Simulation summary

GeSiC (Imm2), (010) face, 5.1 Å thin film
functional: PBE+D3(BJ)
density of states within about 0.2 eV of the Fermi level: 0.482 states/eV per atom

H4NF (P63mc), O substituting for F, 25% O
functional: PBE
theoretical widest gap near the Fermi level: 5.092 eV
theoretical gap between filled and empty levels: 0.000 eV